ordered PtIn₁.₅Ga₀.₅ [P-4m2], P = 1.5 GPa | PBEsol | average DOS within approximately ±0.2 eV of the Fermi level: 0.385 states/eV per atom
Ge₂Ni₃Pt₂Si₃ [P3m1], P = 6 GPa | SCAN | average DOS within approximately ±0.2 eV of the Fermi level: 0.414 states/eV per atom
GaBNSb [P3m1] | r2SCAN+rVV10 | average DOS within approximately ±0.2 eV of the Fermi level: 0.306 states/eV per atom
ZnAg2Sn [Fm-3m] | LDA | average DOS within approximately ±0.2 eV of the Fermi level: 0.328 states/eV per atom | average Fermi velocity: 10.96 10⁵ m/s